Calculated properties

Crystal; Case; Functional; Remark; C_Q(¹⁷O) [MHz]
non-crystalline Ga2O3; "O atom (bonded to 3 Ga; 2.70 Å from the defect) at an O vacancy holding two H (charge 0; as two H on metals; the missing O was bonded to 4 Ga; nearest metals Ga at 1.8 Å, Ga at 2.1 Å, Ga at 2.2 Å, Ga at 2.3 Å and Ga at 3.2 Å)"; LAK on r²SCAN geometries; "such values missed their lab check; a learned potential made the glass"; 5.55